DFT results

ωB97M-V/SMD//B3LYP-D4 gives hydrolytic cleavage of the silicon–carbon bond in Si(CH2SiH3)2F-CH2SiH3 (a molecular model for SiC or SiCO) by H3O⁺ in aqueous acid (3 more waters included explicitly, 1 mol dm⁻³ etchant, proceeds directly with no adduct) (remark: this method missed its lab check; probably too high, as the hydronium must stay beside the bond) an Eel(reactant complex) − Eel(separated reactants) of -26.9 kJ/mol, an electronic energy of the first transition state relative to the separated reactants (2 H transfers) of 113.1 kJ/mol, an electronic energy of the intermediate relative to the separated reactants (with the bond whole) of 96.7 kJ/mol and an electronic energy of the product complex relative to the isolated reactants of -107.7 kJ/mol.

r²SCAN+rVV10 + SOC gives an adatom of O on free-standing monolayer SnO (remark: such values missed their lab check) a transition level ε(0/2+) measured from the VBM of 0.17 eV, a transition level ε(0/2+) measured down from the CBM of 3.24 eV, a (+2/0) charge transition level relative to the vacuum level of -5.69 eV, a transition level ε(2-/0) measured from the VBM of 2.28 eV, a transition level ε(2-/0) measured down from the CBM of 1.13 eV and a (0/-2) charge transition level relative to the vacuum level of -3.58 eV.

B3LYP-D4/C-PCM gives the fifth intermediate in the aqueous cleavage of the Si-N bond of Si(NH2)3-NHSiH3 (a cluster model of silicon nitride) by water (helped by NH4⁺) (3 further explicit waters, etchant at 1 mol/L, associative path; at this point: adduct) a silicon–nitrogen separation along the bond to the leaving group of 2.030 Å, a d(Si–O) of the new bond of 1.617 Å and a bond angle between the newly attached and departing groups of 90 degrees.

HSE gives the F_As defect in zinc-blende gallium monoarsenide (F-43m) (charge +1, spin 1/2, about Cs symmetry, nucleus: As with 4 Ga at 2.45 Å, 6.19 Å from the atom with the most spin, mean of 2 alike) (remark: this charge is never the stable one; rough, as it's sensitive to the k-mesh) a ⁷⁵As nuclear quadrupole coupling constant of -3.28 MHz and an asymmetry parameter of the electric-field-gradient (EFG) tensor of 0.56.

HSE06//r²SCAN+rVV10 gives GaN(0001) with 75% of the surface Ga atoms terminated by OH and 25% by H2O, after adsorption of 7.6 HF/nm² (cell area 1.05 nm²) (remark: a rebuilt layer, which a real surface needn't reach; the polar slab has an unscreened field; the starting surface has a lower form) a shift of the vacuum level from the unmodified surface, relative to the potential deep in the slab of 0.88 eV.

r²SCAN+rVV10 predicts that a surface Rh atom (bonded to 9 Rh, and to O of the adsorbate; 0.1 Å above the adsorbate-free surface's top heavy atom; one of 3 alike) beside intact adsorbed O3 on Rh(111) (clean surface) (surface concentration Γ = 1.01 nm⁻²) (remark: at best metastable, as a reacted form is lower) has a minimum Rh–Rh bond length of 2.66 Å, an upper end of the Rh–Rh bond-length range of 2.76 Å and a substrate–adsorbate bond distance d(Rh–O) of 1.97 Å.

r²SCAN gives Sc-substituted wurtzite GaN (50% cation-site substitution) ((0001) growth plane, -2% biaxial strain, disorder represented by a single quasi-random Ga24Sc24N48 supercell) (remark: not checked against measurements) a stiffened longitudinal acoustic velocity along c of 7.03 km s⁻¹.

HSE06 band edges on the r²SCAN+rVV10 line-up gives a shorted capacitor of polar (Pca21) Hf0.5Zr0.5O2 (001) between Mo(110) electrodes (8 cation planes thick, ordered alloy, bcc Mo strained to fit the film, abrupt single-domain model, polarization counted from cubic fluorite, with 1/2 O removed for each outermost cation at its top interface, polarized toward the top interface) (remark: this method missed its lab check) an electron barrier height for polarization directed away from the interface of 2.00 eV, an electron injection barrier at the electrode to which the polarization points of 1.40 eV, a hole injection barrier at the electrode from which the polarization points away of 3.76 eV and a depth of the valence-band maximum below the electrode Fermi level (P toward the interface) of 4.37 eV.

HSE06 on r²SCAN geometries predicts that a Ga atom (neighbours O at 1.81, 1.85, 1.88 and 1.88 Å; nearest metal Ga at 3.01 Å; 4.17 Å from the defect) at an O vacancy (charge +1; the missing O was bonded to 2 Ga and 1 Zn; nearest metals Ga at 1.5 Å, Zn at 2.3 Å, Ga at 2.4 Å, Ga at 3.0 Å and Ga at 3.1 Å) in amorphous Ga-Zn oxide (Ga:Zn = 2:1) (remark: not checked against measurements; a learned potential made the glass; this method's Ga and In couplings were 30 to 70% too small in two measured radicals; the isotropic part lacks core polarization; this form is never the stable one in HSE06) has a Ga-69 isotropic HFCC of 45.7 MHz, a principal hyperfine parameter Aii(⁶⁹Ga), smallest by absolute value of 42.7 MHz, a ⁶⁹Ga hyperfine tensor eigenvalue of second-largest magnitude of 43.2 MHz and a principal ⁶⁹Ga HFCC (largest in magnitude) of 51.3 MHz.

DD-PBE0 gives hydrogen interstitial defect in a-Ga-Zn-O, Ga/Zn = 1/1 (mean across samples, EF at CBM, reservoir ½H2) (remark: a learned potential made the glass; the activation energy is too high, to judge by measurements) an E_form,min + E_mig (long-range), charge +1 of 1.42 eV.

rev-vdW-DF2 predicts that an ordered monolayer of the carboxylic acid C5H10O2 (R-COOH → RCOO* + ½ H2, R = butyl) on unmodified molybdenum (110) (molecules packed at 3.58 per nm², 1 to a cell) (remark: this kind of calculation missed its lab check; such tilts were far too large; a carboxylate has bent over, and binds through its carbon too) has an inclination of the molecular tails to the surface normal of 58 degrees.

HSE06 on r²SCAN geometries gives an O atom (bonded to 1 In and 1 Ga; to 1 In, 1 Ga and 1 Zn without the defect; 2.99 Å from the defect) at an O vacancy holding two H (charge 0; as two H on metals; the missing O was bonded to 2 In and 1 Zn; nearest metals In at 2.0 Å, In at 2.1 Å, Zn at 2.2 Å, Ga at 2.9 Å and Zn at 3.3 Å) in amorphous InGaZnO4 (cooled at 3 K/ps) (remark: such values missed their lab check; a learned potential made the glass) a C_Q (e²qQ/h) of ¹⁷O of 5.47 MHz.

r²SCAN+rVV10 gives Mo 6-atom cluster supported on TiN(111) with a complete NH layer occupying the next layer of N sites (energetically best mounded or standing shape) (remark: an idealized termination) a closest Mo···Mo contact within the cluster of 2.25 Å, a distance to the nearest surface N atom of 2.07 Å, a total Bader charge of the cluster of 2.11 e, a net Hirshfeld spin moment of the cluster of 0.1 μ_B and an adhesion energy from a single-point free-cluster reference at the supported geometry (positive if bound) of 7.94 eV.

PBE0-D3(BJ)//ωB97X-D3(BJ) predicts that dissociative electron ionisation of an isolated CHF2I molecule giving neutral CHF2, I⁺ and 2 outgoing electrons has a thermodynamic threshold energy at 0 K of 12.56 eV.

r²SCAN with HSE06 band edges predicts that the Al_i defect in low quartz (silicon(IV) oxide) (using elemental reference phases for the atomic chemical potentials) (remark: a lower state may be missing; not checked against measurements) has an energy of defect formation with the Fermi level at the gap centre of 2.39 eV and a thermodynamically stable charge state at EF = E_VBM + Eg/2 of 1 e.

B2GP-PLYP-D3(BJ)//ωB97X-D3(BJ) predicts that the gas-phase dissociative ionization e⁻ + Pd(allyl)(NH2) → Pd(allyl) + NH2⁺ + 2 e⁻ (remark: not checked against measurements) has a thermodynamic threshold energy at 0 K of 14.13 eV.

B2GP-PLYP-D3(BJ)//ωB97X-D3(BJ) predicts that the gas-phase ion-pair formation e⁻ + Si(OH)(OtBu)2 → Si(OH)(OtBu)⁺ + OtBu⁻ + e⁻ (remark: not checked against measurements) has a thermodynamic threshold energy at 0 K of 9.49 eV.

harmonic transition-state theory on rev-vdW-DF2 gives the MoO2Cl2 + SiCl3 → MoO2Cl + SiCl4 reaction with all species adsorbed on Si-terminated Mo3Si(110) (remark: this method missed its lab check on barriers) a log10 k_fwd (s⁻¹ per site, unit coverages) at 200 °C of -2.6, a log10 k_fwd (s⁻¹ per site, unit coverages) at 300 °C of 0.1, a log10 k_fwd (s⁻¹ per site, unit coverages) at 400 °C of 2.0 and a lg(k_rev/s⁻¹) at 300 °C, site-normalised, unit coverages of 8.7.

rev-vdW-DF2 on r²SCAN+rVV10 geometries predicts that Mo/GaSe monolayer with one upper-face Se monovacancy (one Mo atom, no substrate) (remark: the same calculation in r2SCAN+rVV10 missed its lab check; the top is a crossing of two electronic states) has a saddle-point energy for permeation relative to the free atom of -1.41 eV and an energy at the through-sheet saddle point with respect to an adatom on the defect-free sheet of -0.55 eV.

DLPNO-CCSD(T)/CBS//B3LYP-D4 plus ωB97M-V/SMD solvation with no outer waters gives the aqueous equilibrium [Pb(H2O)6]²⁺ + C4H4O6²⁻ ⇌ [Pb(C4H4O6)(H2O)] + 5 H2O (ligand, in any protonation state: L-tartrate) (remark: the same calculation in ωB97M-V/SMD missed its lab check; the method's mean absolute error on like measurements is 9.5 log units) a lg K for complex formation at 25 °C of 14.9.

RPBE on r²SCAN+rVV10 geometries gives one rhenium atom on an unsupported 1T-SnS2 monolayer with two sulfur vacancies, one on each side, at the closest possible distance (remark: not checked against measurements; the top is a crossing of two electronic states) a ΔE‡ for passage through the sheet, relative to the landing site of 1.55 eV.

LAK + Boltzmann transport with a constant relaxation time gives α-AuTi (r2SCAN-relaxed structure) (remark: the same calculation in r2SCAN missed its lab check on Hall coefficients for a constant mean free path; so anisotropic that a polycrystal's value can lie far from the mean) an ordinary low-field Hall coefficient RH for B ∥ a at 295 K (negative for electrons) of 0.242 ×10⁻¹⁰ m³/C, a 295 K low-field ordinary Hall coefficient (B along c, electrons negative, holes positive) of 1.67 ×10⁻¹⁰ m³/C and an orientationally averaged weak-field ordinary Hall coefficient at 295 K of 0.719 ×10⁻¹⁰ m³/C.

PBEsol on r²SCAN geometries predicts that Ga on Si's site in NiSi (Pnma) (rich limits set by the pure elements or spontaneous vacancies, ignoring other compounds) (remark: not checked against measurements) has an E_sol(Ga), Ni-rich, μ_Ga = E_bulk(Ga) of -0.85 eV and an E_sol(Ga), Si-rich, μ_Ga = E_bulk(Ga) of 0.33 eV.

RPBE on rescaled r²SCAN geometries predicts that a freestanding 0.87-nm-diameter nanowire oriented along the [0001] direction of tantalum(III) nitride (P-6m2) (periodic Ta8N8 cell of 16 atoms, current parallel to the wire, at 300 K) (remark: not checked against measurements) has a ballistic conductance at E − EF = -0.2 eV of 5.94 G₀, a ballistic conductance at E − EF = -0.1 eV of 5.40 G₀, a ballistic conductance at E − EF = +0.1 eV of 5.87 G₀ and a ballistic conductance at E − EF = +0.2 eV of 7.28 G₀.

r²SCAN ΔSCF gives an O atom (of a hydroxyl; neighbours Ga at 1.90 Å (which has 4 O), Ga at 1.98 Å (3 O); H at 1.003 Å; 1.0 Å from the defect) at interstitial H (charge -1; as a hydroxyl; nearest metals Ga at 2.5 Å, Ga at 2.7 Å, In at 2.8 Å, In at 3.0 Å and Ga at 3.2 Å) in amorphous In-Ga-Zn-O (In:Ga:Zn = 2:3:1) (remark: a learned potential made the glass; it may ionize in a larger cell; metals trap two of the electrons, and in HSE06 such forms are almost never as stable as charge +1; without the cell's charged background, about 0.2 eV higher per unit of positive charge) an oxygen 1s core-level binding energy minus its mean value in the film without defects of 0.73 eV.

r²SCAN + transition-state theory with r²SCAN vibrations predicts that LuAl3 (Pm-3m) (Lu excess of 0.2 at.%) (remark: this method missed its lab check on diffusion in compounds; a lower path may exist) has an activation energy for net-transport (non-tracer) diffusion of whole formula units at 300 °C of 1.72 eV, a base-10 logarithm of the diffusion coefficient for net transport of the compound as whole formula units, non-tracer, in cm²/s, at 100 °C of -26.6, a base-10 logarithm of the diffusion coefficient for net transport of the compound as whole formula units, non-tracer, in cm²/s, at 300 °C of -18.5, a base-10 logarithm of the diffusion coefficient for net transport of the compound as whole formula units, non-tracer, in cm²/s, at 400 °C of -16.3, a D0 for net transport of whole formula units (not tracer) of 0.0004 cm²/s and a formula-unit diffusion activation volume for net mass transport, not tracer diffusion of 0.99 atomic volumes.

r²SCAN predicts that Si on Ru's site at the I1 stacking fault on (0001) in Ru (P63/mmc) has a Bader charge of Si at the site nearest the fault plane of 0.29 e, a d_min(Si–X) at the site nearest the fault plane, X = any neighboring atom of 2.652 Å, a Bader charge on Si in the bulk-like region far from the fault of 0.35 e, a nearest-neighbor distance of Si far from the fault of 2.627 Å and a V_rel (far from the fault) of -1.0 Å3.

GGA-PBEsol gives Sc-doped anatase TiO2 with 2 Sc substituting for Ti and 1 oxygen vacancy per 8 formula units (stress-free P1 cell, most stable atomic arrangement found, axes from the ideal anatase lattice (a ≤ b), evaluated for a single domain at 0 K with strain clamped) (remark: the same calculation in r2SCAN+rVV10 missed its lab check; the anatase cell is probably only metastable; the anatase cell is partly reconstructed) a lowest principal static dielectric constant of 15.3, an intermediate principal static dielectric constant of 19.1 and a static dielectric constant εs (largest principal component) of 27.5.

r²SCAN gives a nearest-neighbor C_P–H_i pair in zinc-blende indium monophosphide (charge 0, C3v symmetry, local vibrational mode: the highest of 4, mainly a stretch of C-H) a change in harmonic wavenumber upon deuteration at the defect's H site of -759.9 cm^-1, a ratio of harmonic wavenumbers before and after replacing the H atom in the defect with deuterium of 1.365 and a harmonic vibrational frequency shift on substituting ¹³C for the defect's ¹²C of -7.8 cm^-1.

r²SCAN+rVV10 gives an isolated slab with 5 metal-atom layers built from bulk P21/c ZrO2 in the (-111) orientation (surface loading of 4 HF for every 44 Å² of each face) (remark: not checked against measurements) a γ_surf (mean of both faces, relative to the crystal and free HF at 0 K) of -1.05 J/m^2, an excess energy over the bulk monoclinic (P21/c) polymorph and free HF molecules at 0 K of -291.4 meV per cation and a total-energy change on adsorption per HF added to the pristine slab (negative if stabilizing) of -1.672 eV.

PBEsol (partly with r²SCAN force constants) + T-matrix and Boltzmann transport gives the H_i defect in zinc-blende aluminium arsenide (F-43m) ([defect] = 1×10²⁰ cm⁻³, q = -1, ignoring scattering from mobile carriers) (remark: the same calculation in r2SCAN missed its lab check on dopants that give free carriers; the defect's scattering is probably a little low) a lattice thermal conductivity at 300 K with defect scattering from force-constant changes only (defect mass neglected) of 32.2 W m⁻¹ K⁻¹.

GGA-PBEsol predicts that 6-atom gold cluster on the (111) surface of copper (lowest-energy structure found, unreacted with the surface) (remark: the same calculation in r2SCAN+rVV10 missed its lab check; a larger cell may hold a lower, longer shape) has an average adatom–adatom binding energy per atom of the cluster, isolated-adatom reference (positive = attractive) of 0.26 eV, an energy to remove one atom from the cluster as an isolated adatom of 0.48 eV, a per-atom energy with the bulk metal as zero of 0.15 eV, an energy released per atom on forming the adsorbed cluster from free gas-phase atoms (positive if exothermic) of 3.58 eV, a reaction energy for dissociation into adsorbed fragments of 4 and 2 atoms of 0.75 eV and a reaction energy for dissociation into adsorbed fragments of 3 and 3 atoms of 0.61 eV.